{"compound": "3C-SiC", "system": "substitutional In impurity at the C site, Δμ_i = 0 for all elements, relative to the elemental phases", "method": "rev-vdW-DF2 with HSE06 band edges", "remark": "not converged with the cell's size; not checked against measurements", "energy of defect formation with the Fermi level at the gap centre [eV]": 8.94, "favored charge state for the Fermi level at the gap center [e]": 2}
{"compound": "NiAl", "space_group": "Pm-3m", "system": "under a constant hydrostatic pressure of 4 GPa, in tension along [100], other stresses relaxed, stress and strain counted from the hydrostatic state", "method": "r2SCAN meta-GGA", "lowest phonon frequency at 35% tensile strain (small-supercell wavevectors, translational modes excluded, negative if imaginary) [THz]": 2.55, "lowest phonon frequency at 37.5% tensile strain (small-supercell wavevectors, translational modes excluded, negative if imaginary) [THz]": 1.90}
{"compound": "w-AlN", "system": "substitutional vanadium impurity at the Al site, +2 charge state, excluding phonon scattering by free carriers, isotropic average", "method": "PBEsol (partly with r2SCAN force constants) + T-matrix and Boltzmann transport", "remark": "the same calculation in r2SCAN missed its lab check on dopants that give free carriers; the defect's scattering is probably a little low", "lattice thermal conductivity κ_L (300 K, 1e17 defects/cm³) [W/m-K]": 312, "κ_ph (T = 300 K, n_def = 1 × 10¹⁸ cm⁻³) [W/m-K]": 310, "300 K lattice thermal conductivity at a defect density of 1E19 cm-3 [W/m-K]": 289, "lattice thermal conductivity at room temperature for a defect concentration of 1 × 10²⁰ cm⁻³ [W/m-K]": 193, "phonon heat conductivity for 1 × 10²¹ defects per cubic centimeter at room temperature [W/m-K]": 76.6}
{"compound": "GaF3(01-12) at its fivefold site", "system": "reaction Ga* + F* + HNMe2(g) → Ga(NMe2)* + HF(g) at a top Ga atom (originally bonded to 5 F), surface unit cell of 2.01 nm²", "method": "HSE06-D3(BJ)//r2SCAN+rVV10", "remark": "not checked against measurements; a state may be metastable; a structure isn't fully relaxed; its electronic state is in doubt", "reaction energy of the ligand uptake step [eV]": 1.54}
{"compound": "gas-phase reaction Hdmpd → CH3C(CH3)CHCCH2 + CH3", "system": "Hdmpd: 2,4-dimethyl-1,3-pentadiene, dmpd: 2,4-dimethylpentadienyl", "method": "optB88-vdW//PBE0-D3(BJ)", "molar enthalpy of reaction at 298 K [kJ mol⁻¹]": 337.7}
{"compound": "Er-doped polar orthorhombic HfO2 (Pca2₁) with Er on 12.5% of cation sites and charge-compensating vacancies on 3.12% of O sites", "system": "σ = 0, single SQS configuration, Hf28Er4O62", "method": "DFT (PBEsol)", "tr(ε^S)/3 (static, relative)": 23.5, "static k value along the long a-axis at fixed strain": 20.3, "ε_b at fixed strain (static)": 23.8, "static dielectric constant parallel to the polarization axis c at constant strain": 26.5}
{"compound": "WF6 + HCOOH → W(HCOO)F5 + HF (gas-phase protonolysis)", "method": "PW6B95-D3(BJ)//ωB97X-D3(BJ)", "remark": "the same calculation in ωB97M-V missed its lab check on transition metals' reaction enthalpies", "enthalpy change from reactants to products at 298 K [kJ mol⁻¹]": 46.4}
{"compound": "a shorted capacitor of tetragonal (P4mm) PbTiO3 (001) between TiN(001) electrodes", "system": "17 cation planes thick, ending in PbO, rock-salt TiN strained to fit the film, abrupt single-domain model", "method": "PBEsol on r2SCAN+rVV10 geometries", "remark": "the same calculation in r2SCAN+rVV10 missed its lab check; the electrode is strained by up to 8.1%; carriers spilled into the film in r2SCAN+rVV10, so barriers and fields reflect a pinned band edge, not the interface; includes any change in the interface's bonding", "electron barrier change ΔΦ_n upon polarization switching (away from the electrode minus toward it) [eV]": -0.05}
{"compound": "lone platinum (Pt) atom on free-standing monolayer h-BN with an isolated B vacancy, lattice stretched 6% in both in-plane directions", "method": "r2SCAN+rVV10", "remark": "not checked against measurements; leaving the opening costs more", "E_b for penetration through the sheet, from the landing site [eV]": 0.38}
{"compound": "Ga2O3 (amorphous)", "system": "Ga atom (bonded to 5 O; 2.16 Å from the defect) at an O vacancy (charge +2; the missing O was bonded to 3 Ga; nearest metals Ga at 2.2 Å, Ga at 2.3 Å, Ga at 2.7 Å, Ga at 3.3 Å and Ga at 3.8 Å)", "method": "r2SCAN meta-GGA", "remark": "not checked against measurements; a learned potential made the glass; without the cell's charged background, about 0.2 eV higher per unit of positive charge; with the core hole its sign may differ", "initial-state Ga 1s core-level binding energy shift relative to the Ga average in the defect-free film [eV]": 0.45, "Ga 1s binding energy shift in the initial-state approximation, relative to the same atom without the defect [eV]": 0.63}
{"compound": "ligand redistribution NbF5(g) + BCl3(g) → NbClF4(g) + BCl2F(g)", "method": "ωB97M-V//ωB97X-D3(BJ)", "κ_Eckart (highest TS, 100 °C)": 1, "κ_Eckart (highest TS, 200 °C)": 1, "κ_Eckart (highest TS, 300 °C)": 1, "κ_Eckart (highest TS, 400 °C)": 1}
{"compound": "substitutional F on the O site in amorphous In-Zn-O (In:Zn = 1:2)", "system": "charge -1, as a fluoride ion, with two electrons trapped near it, with F bonded to Zn at 1.95 Å, Zn at 2.07 Å, In at 2.21 Å, Zn at 2.44 Å", "method": "r2SCAN meta-GGA", "remark": "a learned potential made the glass; in a larger cell the conduction band may take its electrons", "highest harmonic LVM wavenumber of the defect in a rigid host [cm-1]": 462, "Bader effective charge of that F [e]": -0.81}